{"compound": "hexagonal Zr5AlSb3", "space_group": "P6_3/mcm, No. 193", "system": "(10-11) face, top layer Al, then Zr and, on the other side, top layer Zr, then Sb", "method": "DFT-r2SCAN", "average surface energy of the two slab faces [J m⁻²]": 1.54, "mean surface stress (f_xx + f_yy)/2 (tension positive) [N/m]": 1.8}
{"compound": "orthorhombic BaY2ZnO5", "space_group": "Pnma, No. 62", "system": "(001) face, top layer BaO, then Y, from the bulk band edges", "method": "DFT-HSE06", "ionization potential (IP) [eV]": 4.56}
{"compound": "monoclinic HfO2", "system": "Y(Hf) defect", "method": "DFT-HSE06", "total magnetisation (charge state 0) [μB]": 1, "total magnetisation (charge state -1) [μB]": 0}
{"compound": "hexagonal TiNb3S6", "space_group": "P6_322, No. 182", "method": "DFT-r2SCAN", "formation energy per atom [eV/atom]": -1.47}
{"compound": "trigonal MgZnS2", "space_group": "P3m1, No. 156", "system": "(10-12) face, top layer a half layer of Mg, then S, from the bulk band edges", "method": "DFT-r2SCAN", "E_vac − E_CBM [eV]": 3.81}
{"compound": "monoclinic MgV6O15", "space_group": "Cm, No. 8", "system": "(001) face, top layer a half layer of O, then VO", "method": "DFT-r2SCAN", "vacuum work function [eV]": 5.28}
{"compound": "rhombohedral Zn3In2Se6", "space_group": "R3, No. 146", "system": "Se(Zn) defect", "method": "r2SCAN+rVV10 with HSE06 band edges", "remark": "further charges may be stable", "emission FWHM at 300 K for electron capture in charge state +1 [eV]": 0.40}
{"compound": "tetragonal Ba2Mn3Sb2O2", "space_group": "I4/mmm, No. 139", "system": "(103) face, top layer BaMn, then Sb2O and, on the other side, top layer MnO, then BaMn", "method": "DFT-r2SCAN", "average surface energy of the two slab faces [J m⁻²]": 0.70, "mean surface stress (f_xx + f_yy)/2 (tension positive) [N/m]": 0.3}